HfZrGa2 in P21/c by PBEsol => formation energy -0.63 eV/atom
Nb5TaC3N3 in P3m1, trigonal by PBEsol => formation energy -0.82 eV/atom
Mg2CdZnSe4 in Cm by rSCAN (remark: doubtful: it includes the strain energy of another functional's geometry) => formation energy -1.13 eV/atom
TiNi2Pd in P4/mmm, tetragonal by RPA@r²SCAN => formation energy -0.49 eV/atom
MoAg7 in I4/mmm, tetragonal by LDA (remark: not the ground state; doubtful: it includes the strain energy of another functional's geometry) => formation energy 0.40 eV/atom
KLi3S2 in R-3m by HSE06 (remark: doubtful: it includes the strain energy of another functional's geometry) => formation energy -1.28 eV/atom
ordered Sn0.5Si2.5C in Pmm2, orthorhombic by SCAN+rVV10 => formation energy 0.56 eV/atom
SnB2TiO6 in R-3, rhombohedral by PBEsol => formation energy -2.40 eV/atom
RbMgBiCl6 in P312 by HSE06 => formation energy -1.61 eV/atom
LaSc2ZnN in P4/mmm, tetragonal by MACE-MPA-0 (machine-learned potential) => formation energy -0.80 eV/atom
NiAgAl5 in R3m, rhombohedral by PET-OMat-S (machine-learned potential) => formation energy -0.04 eV/atom
ordered Mg0.25Cd0.625Zn0.125O in P4mm, tetragonal by rev-vdW-DF2 => formation energy -1.24 eV/atom
In2AgSb in Amm2, orthorhombic by WC (remark: doubtful: it includes the strain energy of another functional's geometry) => formation energy 0.07 eV/atom
Ag3Cu3Ga2 in Pmmm, orthorhombic by LDA => formation energy 0.01 eV/atom
BaMg2LaFe in Imma, orthorhombic, Imma order by r2SCAN => formation energy 0.24 eV/atom
Hf2RuPdP2 in I-42d, tetragonal by r2SCAN => formation energy -0.87 eV/atom
Au3Ag4Cu2Sn3 in P3m1, trigonal by PET-MAD-S 1.6 (machine-learned potential) => formation energy 0.15 eV/atom
ZrGaSn2 in I4/mmm, tetragonal by PET-OMAD-S (machine-learned potential) => formation energy -0.35 eV/atom
ZnTa4In5 in P4/mmm, tetragonal by r²SCAN+SOC => formation energy 0.17 eV/atom
Pb3Zn4S5Se2 in R3m, rhombohedral by r2SCAN => formation energy -0.68 eV/atom
NaBrI6 in R-3m by HSE06 (remark: doubtful: it includes the strain energy of another functional's geometry) => formation energy -0.49 eV/atom
Mn2FePtNi2 in P4mm, tetragonal by PBEsol => formation energy -0.03 eV/atom
NbCo2Al in P4/mmm, tetragonal by rSCAN => formation energy -0.28 eV/atom
BaSrMgGa2Sb4 in Cm by mBEEF (remark: doubtful: it includes the strain energy of another functional's geometry) => formation energy -0.62 eV/atom
TiVS2 in P312 by LDA (remark: doubtful: it includes the strain energy of another functional's geometry) => formation energy -1.42 eV/atom
BaCuPS4 in I-4, tetragonal by PBEsol => formation energy -0.85 eV/atom
In4NP2As in C2, monoclinic by optPBE-vdW (remark: doubtful: it includes the strain energy of another functional's geometry) => formation energy -0.07 eV/atom
YAgSe2 in C2/m, monoclinic by PET-OMAD-S (machine-learned potential) => formation energy -1.21 eV/atom
YScAu2Si2 in P3m1, trigonal by r2SCAN => formation energy -0.86 eV/atom
CoNi3Mn2 in P3m1, trigonal by r2SCAN (remark: doubtful: it includes the strain energy of another functional's geometry) => formation energy 0.20 eV/atom
Fe2InSe2 in I4/mmm, tetragonal by PBEsol => formation energy -0.17 eV/atom
SrBi2S4 in R-3m, rhombohedral by LDA (remark: doubtful: it includes the strain energy of another functional's geometry) => formation energy -1.01 eV/atom